Compound  Theory  Remark  log10 of the doping limit in cm⁻³
crystal of BAs grown at anion share 0.6 and a temperature of 875 °C, with beryllium doping of 10^19.67 per cm³  VASP (PBEsol)  in holes, at the solubility limit  19.82
crystal of SnSe grown at anion share 1 and a temperature of 700 °C, with sodium doping of 10^19.92 per cm³  VASP (PBEsol with hybrid band edges)  in holes, at the solubility limit  20.44